First-principles data

r²SCAN+rVV10 predicts that the reaction GeH3SiH3(g) → GeH2SiH3* + H* (dissociative adsorption) at the two atoms of one dimer (bare Si and bare Si) on otherwise H-passivated Si(001)-(2 × 1) surface (2.36 nm² surface cell) (remark: this method missed its lab check on barriers) has an activation barrier (from the adsorbed state) of 0.21 eV, a transition-state energy (relative to the separated reactants) of -0.31 eV, a reverse barrier of 2.39 eV and an overall barrier (largest rise from any state to a later one) of 0.21 eV.
HSE06-D3(BJ)//r²SCAN+rVV10 gives the reaction Al(CH3)3(g) + H* → Al(CH3)2* + CH4(g) (exchange with a surface group; the molecule's C atom bonds to the surface group's H atom, and the rest of the molecule stays on the surface) at a surface N atom on InN(000-1) surface with hydrogen adatoms (θ(H) = 3/4, in-plane cell area 1.30 nm²) (remark: not checked against measurements) an activation barrier (from the adsorbed state) of 1.64 eV, a transition-state energy (relative to the separated reactants) of -0.98 eV and a reverse barrier (from the adsorbed products) of 0.52 eV.